DFT results

At the rSCAN level, HfV$_3$Si$_8$ [Amm2] (+1.5% uniaxial strain along [001]) shows a density of states within about 0.4 eV of the Fermi energy of 0.467 states/eV per atom.
At the DFT (PBE) level, Ti$_3$Ta$_3$C$_4$Si$_2$ [P3m1] (-0.8% biaxial strain in the (0001) plane) shows a density of states within about 0.4 eV of the Fermi energy of 0.362 states/eV per atom, a strain energy of 1.795 meV/atom and a mean in-plane stress σ$_∥$ (positive = tensile) of -2.399 GPa.
At the DFT (PBEsol) level, Mg$_3$Cu$_2$O$_4$Cl$_2$ [I4/mmm] (at 6 GPa) shows a density of states within about 0.4 eV of the Fermi energy of 0.146 states/eV per atom.
According to PBE+D3(BJ), TaW3Se8 [Pmm2] (-1.5% biaxial strain in the (010) plane) (remark: doubtful) has a density of states within about 0.4 eV of the Fermi energy of 0.271 states/eV per atom.
According to DFT (PBE), NbSi$_5$C$_6$ [P3m1] has a density of states within about 0.4 eV of the Fermi energy of 0.227 states/eV per atom.
According to DFT (PBEsol), TaVN$_2$ [P3m1] (-1% uniaxial strain along [0001]) has a density of states within about 0.4 eV of the Fermi energy of 0.543 states/eV per atom, a strain energy of 2.027 meV/atom and a uniaxial stress (+ tensile, − compressive) of -6.216 GPa.
At the DFT (PBEsol) level, Pt10Zn3Sn3 [Amm2] shows a density of states within about 0.4 eV of the Fermi energy of 0.309 states/eV per atom.
At the DFT (r2SCAN) level, TaWTiN3 [P-62c] shows a density of states within about 0.4 eV of the Fermi energy of 0.127 states/eV per atom.
At the DFT (LDA) level, Pb5Ge7 [P3] (on the lattice of Sn5Ge7) shows a density of states within about 0.4 eV of the Fermi energy of 0.254 states/eV per atom.
According to optB86b-vdW, YMn3Nb3Ge6 [P6mm, hexagonal] (biaxial ε∥ = -0.8%, (0001) plane) has a density of states within about 0.4 eV of the Fermi energy of 0.506 states/eV per atom, a degree of spin polarisation around E$_F$ of 12.61 % and a maximum spin magnetic moment on a single atom of 2.024 Bohr magnetons.
At the DFT (LDA) level, Sn$_4$C$_9$Si$_3$ [P3m1] shows a density of states within about 0.4 eV of the Fermi energy of 0.158 states/eV per atom.
At the PBE+rVV10L level, δ-MoN [P6$_3$mc] (-2% biaxial strain in the (0001) plane) shows a density of states within about 0.4 eV of the Fermi energy of 0.429 states/eV per atom.
According to DFT (PBEsol), Ta3Nb4TiC4 [P3m1] has a density of states within about 0.4 eV of the Fermi energy of 0.493 states/eV per atom.
At the DFT (PBE) level, MoFe2Al [I4/mmm] (-4.5% biaxial strain in the (001) plane) (remark: doubtful) shows a density of states within about 0.4 eV of the Fermi energy of 0.908 states/eV per atom.
At the DFT (PBEsol) level, LuRe$_6$Sn$_6$ [P6/mmm] (-1.2% biaxial strain in the (0001) plane) shows a density of states within about 0.4 eV of the Fermi energy of 0.738 states/eV per atom and a mean in-plane stress σ$_∥$ (positive = tensile) of -4.805 GPa.
At the DFT (r2SCAN) level, WMo2ReS8 [P-6m2, hexagonal] (biaxial ε∥ = +2.4%, (0001) plane) shows a density of states within about 0.4 eV of the Fermi energy of 0.256 states/eV per atom.
According to PBE+D3(BJ), SnHf$_2$MoS$_8$ [P3m1] has a density of states within about 0.4 eV of the Fermi energy of 0.224 states/eV per atom.
At the revTPSS level, Co$_3$NiSi$_8$ [Cmmm] (at 15 GPa) shows a density of states within about 0.4 eV of the Fermi energy of 0.233 states/eV per atom.
According to PW91, Ti$_2$NbMoAl$_{12}$ [Pmmm] has a density of states within about 0.4 eV of the Fermi energy of 0.294 states/eV per atom.
At the DFT (LDA) level, Zn$_3$Al$_2$Ge$_3$N$_8$ [Cmm2] (+0.75% biaxial strain in the (001) plane) shows a density of states within about 0.4 eV of the Fermi energy of 0.024 states/eV per atom.
According to DFT (PBEsol), Hf5Ti3N8 [C2/m] has a density of states within about 0.4 eV of the Fermi energy of 0.362 states/eV per atom.
According to DFT (PBEsol), Ti$_3$Ta$_3$C$_4$N$_2$ [P4mm] (+1.2% shear strain between [110] and [001]) has a density of states within about 0.4 eV of the Fermi energy of 0.358 states/eV per atom.
At the DFT (PBE) level, TiIrSi [Pnma] shows a density of states within about 0.4 eV of the Fermi energy of 0.640 states/eV per atom.
According to DFT (PBEsol), ZnMnTe$_2$ [Pmmm] has a density of states within about 0.4 eV of the Fermi energy of 0.308 states/eV per atom and a maximum spin magnetic moment on a single atom of 3.808 Bohr magnetons.
At the PW91 level, Rh$_2$Al$_5$ [P6$_3$/mmc] (+1.5% biaxial strain in the (10-10) plane) shows a density of states within about 0.4 eV of the Fermi energy of 0.179 states/eV per atom.
At the rev-vdW-DF2 level, Ni$_{11}$Ge$_2$Se$_4$ [P4mm] (+2.4% biaxial strain in the (001) plane, other dimensions held) shows a density of states within about 0.4 eV of the Fermi energy of 0.734 states/eV per atom, a strain energy of 9.825 meV/atom and a mean in-plane stress σ$_∥$ (positive = tensile) of 4.170 GPa.
At the DFT (r2SCAN) level, Ru3PtNi3Ge4 [P3m1] shows a density of states within about 0.4 eV of the Fermi energy of 0.671 states/eV per atom.
At the DFT (PBE) level, Ta$_8$C$_5$ [R$\bar{3}$m] (+3% uniaxial strain along [0001], other dimensions held) shows a density of states within about 0.4 eV of the Fermi energy of 0.440 states/eV per atom, a strain energy of 14.64 meV/atom and a uniaxial stress (+ tensile, − compressive) of 11.67 GPa.
At the PW91 level, Ir$_5$Sn$_7$ [I4mm] (-1.5% uniaxial strain along [001]) (remark: doubtful) shows a density of states within about 0.4 eV of the Fermi energy of 0.374 states/eV per atom.
At the DFT (LDA) level, MoSTe [P3m1] (-1% biaxial strain in the (0001) plane) shows a density of states within about 0.4 eV of the Fermi energy of 0.126 states/eV per atom.
At the r2SCAN+rVV10 level, Pd$_2$TeSe$_3$ [Pc] (-3% biaxial strain in the (001) plane) shows a density of states within about 0.4 eV of the Fermi energy of 0.479 states/eV per atom.
At the DFT (LDA) level, Ta$_3$WSi$_2$ [C2] shows a density of states within about 0.4 eV of the Fermi energy of 0.639 states/eV per atom.